Computed values

Within r2SCAN, a periodically ordered alloy containing 1 Sc_Mo per 16 Mo lattice sites in molybdenum (Mo) [Im-3m, No. 229] (uncharged Mo₁₅Sc ordered cell, symmetry Pm-3m, pulled along [100] under uniaxial stress) is found to have a separation of the neighboring molybdenum atoms pulled apart most under tensile loading to 12.5% strain of 3.674 Å, a separation of the neighboring molybdenum atoms pulled apart most under tensile loading to 13.9% strain of 3.752 Å, a separation of the neighboring molybdenum atoms pulled apart most under tensile loading to 15% strain of 3.809 Å, a separation of the neighboring molybdenum atoms pulled apart most under tensile loading to 16.2% strain of 3.878 Å and a separation of the neighboring molybdenum atoms pulled apart most under tensile loading to 17.5% strain of 3.941 Å.